formula & space group & method & DOS at the Fermi level [per eV per atom] \\
\hline
Rb$_{2}$CuCrS$_{4}$ & Fddd, No. 70 & r²SCAN+rVV10 & 0.49 \\
SrRhGa$_{3}$ & I4mm, No. 107 & r2SCAN & 0.53 \\
LaPd$_{2}$Au & Pmma, No. 51 & r2SCAN & 0.27 \\
Rb$_{2}$Zn$_{2}$SbAs & P-6m2, No. 187 & r²SCAN+rVV10 & 0.009 \\
Hf$_{3}$Zr$_{3}$MnTe$_{2}$ & P-62m, No. 189 & r2SCAN & 0.55 \\
Hf$_{4}$In$_{2}$CN & P-3m1, No. 164 & r2SCAN & 0.39 \\
FeN$_{2}$ & Pnnm, No. 58 & r2SCAN & 0.22 \\
Zr$_{2}$Pd$_{2}$Ga$_{3}$ & C2/m, No. 12 & r2SCAN & 0.38 \\
YAu$_{3}$ & Fm-3m, No. 225 & r2SCAN & 0.45 \\
Sr$_{3}$Rh$_{4}$Sn$_{13}$ & Pm-3n, No. 223 & r2SCAN & 0.48 \\
Ti$_{12}$RhGa$_{3}$ & P4/mmm, No. 123 & r2SCAN & 0.94 \\
Ag$_{2}$NbVS$_{4}$ & P-6m2, No. 187 & r2SCAN & 0.062 \\
YFe2 & I41/amd & r2SCAN & 0.74 \\
La$_{6}$Pd$_{13}$Cd$_{4}$ & Im-3m, No. 229 & r2SCAN & 0.32 \\
Cu$_{2}$HfSn & P6$_{3}$/mmc, No. 194 & r2SCAN & 0.20 \\
InFeMn2C & P4/mmm & r2SCAN & 0.22 \\